Computed values

Compound; Symmetry; Case; Functional; Remark; Result
LuAlCl6; C2; -; HSE06+D3; -; computed band gap 6.19 eV
PbSn3Se4; Cmmm, orthorhombic; -; vdW-DF3-opt2; -; computed band gap 0.00 eV
Y2AgSi; Amm2, orthorhombic; -; DFT-PBEsol; -; "Poisson's ratio (Hill average) 0.277; longitudinal speed of sound in a polycrystal 4.876 km/s; transverse speed of sound in a polycrystal 2.707 km/s; elastic Debye temperature 316.0 K"
GaAl4PSb4; R3m, rhombohedral; -; DFT-PBEsol; without LO-TO splitting; top optical phonon 414 cm⁻¹
HfZr2S4Se2; P-3m1, trigonal; -; HSE06+SOC; -; computed band gap 1.14 eV
InGaAl2N4; P-42m, tetragonal; -1% biaxial strain parallel to (001); DFT-PBEsol; -; "energy relative to the unstrained cell 1.771 meV/atom; mean in-plane stress, positive in tension -2.372 GPa"
TaNb2W2Ti; Cmmm, orthorhombic; -; GAM; -; volume 17.2 Å³ per atom
Ni2SnO4; Fd-3m, cubic; -; rigid-ion Morse (force field); not the ground state; lowest optical phonon at the zone centre (negative if imaginary) 140.4 cm⁻¹